vacancy-compensated Mg-doped wurtzite Al₀.₇₅Sc₀.₂₅N (Mg on 6.25% of cation sites, vacancies on 2.08% of N sites), stress-free, one quasi-random Al33Sc12Mg3N47 cell; HSE06; longitudinal sound velocity v33^D: 9.08 km/s